Calculated properties

With DFT (PBEsol), we obtain for BiSbSeTe2 (C2) an E_form of -0.11 eV atom⁻¹.

With HSE06 hybrid DFT, we obtain for rhombohedral B2Al5P7 (R3m) a calculated energy band gap of 1.80 eV.

With MACE-MPA-0 (machine-learned potential), we obtain for rhombohedral NbSi4C5 (R3m) a lowest q = 0 optical phonon frequency ν_opt (minus sign if imaginary) of 87.82 1/cm.

Calculations on cubic V2Pt6B (Fm-3m) with SevenNet-l3i5 (machine-learned potential) yield an E_form of -0.32 eV atom⁻¹.

With MVS, we obtain for monoclinic NbPt4Se10 (C2/m) a near-Fermi-level density of states (DOS, window half-width ≈ 0.4 eV) of 0.331 states/eV per atom.

With DFT (PBEsol), we obtain for trigonal LaScAg2Cd2As4 (P3m1) (on the lattice of LaScAg2Cd2P4) (remark: doubtful: the gap is so narrow that the bands may be inverted) a mh* (harmonic average over directions) of 0.115 m₀.

Calculations on tetragonal Ti4O5 (I4/m) (+2% biaxial strain in the (100) plane) with GFN1-xTB (tight binding) yield a near-Fermi-level density of states (DOS, window half-width ≈ 0.2 eV) of 2.150 states/eV per atom, an energy relative to the unstrained structure of 1.711 meV per atom and an average in-plane stress (tensile positive) of 1.468 GPa.

With MACE-MPA-0 (machine-learned potential), we obtain for orthorhombic Nb5CrMn6 (Immm) an E_form of -0.09 eV atom⁻¹.

Calculations on Ti6AuIn (Pm-3) (at 1.5 GPa) with DFT (PBEsol) yield a cell volume per atom of 16.4 A^3/atom.

Calculations on hexagonal Nb3MoN4 (P-6m2) (+1.5% biaxial strain in the (0001) plane) with CHGNet 0.3.0 (machine-learned potential) yield an energy relative to the unstrained structure of 3.209 meV per atom and an average in-plane stress (tensile positive) of 3.208 GPa.

With optPBE-vdW, we obtain for monoclinic MoBr4 (molybdenum(IV) bromide) (C2/m) (-0.8% uniaxial strain along [001]) a largest on-site spin moment of 0.753 μ_B.

With rVV10, we obtain for orthorhombic Cr5Fe3 (Cmmm) a calculated energy band gap of 0.00 eV.

With PBEsol+DMFT, we obtain for tetragonal MnFePtNi5 (P4/mmm) (on the lattice of MnFeCoNi5) a largest paramagnetic-state d-shell local moment at long times of 3.288 μ_B and a max. d-shell μ_inst of 3.508 μ_B.

Experimentally, CuInSnSe4 (tetragonal) has a band gap of 0.71 eV. Calculations on orthorhombic CuInSnSe4 (Imma) with EV93 yield a calculated energy band gap of 0.16 eV.

With PET-OMat-S (machine-learned potential), we obtain for orthorhombic CoPt6Mn5 (Cmmm) a cell volume per atom of 14.6 A^3/atom.

Calculations on orthorhombic FeCoPt (Pnma) (on the lattice of FeCoNi) with DFT (PBEsol) yield an average nearest-neighbor distance of 2.419 Å and an average Pt-site bond length (12 nearest neighbors) of 2.485 Å.

With DD-RSH-CAM, we obtain for CsScS2 (P63/mmc) (at 1.5 GPa) a calculated direct band gap of 4.192 eV.

Calculations on monoclinic Mn2CoS2O4 (Cm) (-0.8% uniaxial strain along [010]) with rVV10 yield a net magnetic moment μ of 0.57 μB per atom.

Calculations on rhombohedral NaUSe4 (R-3m) with DFT (PBEsol) (remark: without LO-TO splitting) yield a highest optical phonon frequency at Γ of 219 1/cm.

With rigid-ion Morse (force field), we obtain for tetragonal SrCu2O2 (I41/amd) (+2% biaxial strain in the (100) plane) a cell volume per atom of 14.1 A^3/atom.

With HSE06 hybrid DFT, we obtain for Ti2CrCN2 (Fmm2) a calculated energy band gap of 0.00 eV.

Calculations on Ge2Sb4SeTe7 (Pm) with r2SCAN+rVV10 (remark: doubtful: the gap is so narrow that the bands may be inverted) yield an effective mass of electrons of 0.15 m₀.

With Stillinger-Weber (force field), we obtain for CdZn2HgSe4 (I-4) a cell volume per atom of 25.2 A^3/atom.

Calculations on LaYO3 (P-6m2) (+0.8% biaxial strain in the (0001) plane) with RS-DDH yield a calculated direct band gap of 4.432 eV.

Calculations on trigonal Co2CuAl3 (P3m1) with v2-sregTM yield a net magnetic moment μ of 0.54 μB per atom.

Calculations on rhombohedral Sc3GaAl3N7 (R3m) (-1% uniaxial strain along [1-100]) with r2SCAN meta-GGA yield a calculated energy band gap of 1.42 eV.

Calculations on rhombohedral HfTiSnS6 (R-3) (+2.25% uniaxial strain along [11-20]) with PET-OMat-S+D3(BJ) (machine-learned potential) yield a cell volume per atom of 21.1 A^3/atom.

With PET-MAD-S 1.6 (machine-learned potential), we obtain for monoclinic ordered ZnGa0.5Al0.5 (C2/m) (remark: without LO-TO splitting) a highest optical phonon frequency at Γ of 265 1/cm.

With DFT-LDA, we obtain for cubic Co3CuO (Pm-3m) a cell volume per atom of 9.8 A^3/atom.

With DD-r2SCANH, we obtain for monoclinic AlAu3O6 (C2/m) (+1% uniaxial strain along [010]) a calculated direct band gap of 2.627 eV.

With HLE17, we obtain for hexagonal Mn3N (P-6m2) a near-Fermi-level density of states (DOS, window half-width ≈ 0.2 eV) of 0.827 states/eV per atom and an average vF of 2.782 10⁵ m/s.

With HSE06 hybrid DFT, we obtain for rhombohedral Sc2BiS (R-3m) (remark: without LO-TO splitting) a highest optical phonon frequency at Γ of 298 1/cm.